Calculated properties

gas-phase fragmentation [WF2(OH)]⁺ → [WF2]⁺ + OH by ωB97M-V//ωB97X-D3(BJ) (remark: not checked against measurements; a ground state's spin is unsure; spin-contaminated) → dissociation energy at 0 K 5.35 eV
removal of one neutral chlorine atom from TaCl2(NH2)⁺ in vacuum to leave TaCl(NH2)⁺ by ωB97M-V//ωB97X-D3(BJ) (remark: not checked against measurements; a ground state's spin is unsure) → dissociation energy at 0 K 5.12 eV